## amorphous SiO2 surface with an OH density of 4.1 nm⁻², reaction O-H* + SiH3(NiPr2) → O-SiH3* + HNiPr2 (first ligand exchange), periodic surface cell, 1.45 nm²
HSE06-D3(BJ)//r2SCAN+rVV10 results
remark: not checked against measurements; one patch of a glass that a learned potential made; the reference surface relaxed to a lower form
adsorption energy before reaction (negative if bound): -1.13 eV
reaction energy (from the separated reactants to the separated products): -0.69 eV
reaction energy (from the separated reactants to the separated products, at the best site found): -0.85 eV
reaction energy (from the separated reactants to the adsorbed products, before desorption): -1.28 eV
desorption energy of the gaseous product: 0.59 eV

## H-terminated Si(110), reaction SiHCl(g) + H* → SiH2Cl* (insertion in a surface bond) at a surface Si atom, periodic surface cell, 1.25 nm²
rev-vdW-DF2//r2SCAN+rVV10 results
remark: not checked against measurements
adsorption energy before reaction (negative if bound): -0.69 eV
reaction energy (from the separated reactants to the product): -2.18 eV